[DFT-r2SCAN] Sc4N in Cmce: density = 3.240 g/cm³, mean distance to the nearest neighbour = 2.232 Å, lattice constant a = 6.435 Å, lattice constant b = 11.54 Å, lattice constant c = 5.352 Å, mean distance from the N site to its 6 nearest neighbours = 2.240 Å
[DFT-r2SCAN] TlAgSr2 in P21/m, no. 11: elastic Debye temperature = 109.6 K
[DFT-r2SCAN] Ni3Fe8Mn in Pmmm, no. 47, pressurized to 10 GPa: volume = 11.1 Å³ per atom
[DFT-PBEsol] AlCoGe in I-4m2, no. 119: density of states within about 0.4 eV of the Fermi level = 0.665 states/eV per atom, energy relative to the P4/nmm order = -44.20 meV/atom
[PET-MAD-S 1.6 (machine-learned potential)] Sc2MgSe2Te2 in C2, no. 5, with the lattice vectors of MgAl2Se2Te2: bulk modulus = 39 GPa
[optPBE-vdW] Nb2PtSe6 in C2/m, no. 12, pressurized to 2 GPa: volume = 22.0 Å³ per atom
[DFT-PBEsol] BiHgSrNa in F-43m, no. 216, -3% equibiaxial strain in (001): energy relative to the unstrained cell = 11.18 meV/atom, mean in-plane stress, positive in tension = -2.002 GPa
[DFT-r2SCAN] HfCo2P2 in P-3m1: volume = 13.6 Å³ per atom
[DFT-r2SCAN] Sn2Te in Cmcm, no. 63: density of states within about 0.2 eV of the Fermi level = 0.411 states/eV per atom
[DFT-HSE06] AlPt2Ti in P4/mmm, no. 123: density of states within about 0.2 eV of the Fermi level = 0.349 states/eV per atom, mean Fermi velocity = 5.460 10⁵ m/s, Poisson's ratio (Hill average) = 0.317, longitudinal speed of sound in a polycrystal = 5.005 km/s, transverse speed of sound in a polycrystal = 2.590 km/s, elastic Debye temperature = 352.9 K
[HSE12s] HgKCl3 in Pm-3m, no. 221 (remark: without LO-TO splitting): highest zone-center phonon = 226 cm⁻¹
[DFT-PBEsol] Mg7S3Te4 in R3m, no. 160: formation energy = -1.02 eV per atom
[MEAM (force field)] MnFe4 in C2/m, +2.4% biaxial strain in the (001) plane: volume = 12.2 Å³ per atom
[DFT-r2SCAN] GaAlP2Te4Se4 in P1, no. 1, +1% uniaxial deformation along [100]: energy relative to the unstrained cell = 0.422 meV/atom, uniaxial stress, positive in tension = 0.444 GPa
[DFT-r2SCAN] AlMg2Si2 in Immm, no. 71, -0.8% uniaxial deformation along [010]: density of states within about 0.2 eV of the Fermi level = 0.314 states/eV per atom, energy relative to the unstrained cell = 0.766 meV/atom, uniaxial stress, positive in tension = -1.742 GPa
[optB86b-vdW] BaTaCoO6 in P312, spins parallel (remark: doubtful: the cell isn't fully relaxed): magnetic moment = 0.22 μB per atom
[HSE06+BSE] LuHI2 in P63/mmc, no. 194, -0.8% uniaxial deformation along [11-20]: refractive index at 589 nm with excitons = 2.591
[DFT-HSE06] β-tantalum heminitride, +1.5% equibiaxial strain in (0001): computed band gap = 0.00 eV; vs lab value: unstrained Ta2N (hexagonal, P63/mmc): band gap = 0 eV (metallic, no gap)
[SevenNet-l3i5 (machine-learned potential)] ZnAl5Rh2Y6Ge4 in Amm2, no. 38: lowest optical phonon at the zone centre (negative if imaginary) = 88.84 cm⁻¹
[v2-sregTM] Al5CoPt4 in P4/mmm, no. 123, +3% [001]/[100] shear strain: density of states within about 0.2 eV of the Fermi level = 0.336 states/eV per atom, spin polarisation near the Fermi level = 7.43 %, largest spin moment on one atom = 0.871 μB
[HISS] Ni8PtFeMn2 in Cm, no. 8, +0.8% equibiaxial strain in (100): computed band gap = 0.00 eV
[DFT-r2SCAN] L10 AuFe: bulk modulus = 159 GPa
[DFT-HSE06] GaIn2Zr in I4/mmm, no. 139: formation energy = -0.41 eV per atom
[MGGAC] Al2Mg2Se3Te2 in P-3m1, no. 164: hole mass (harmonic mean over directions) = 0.883 m_e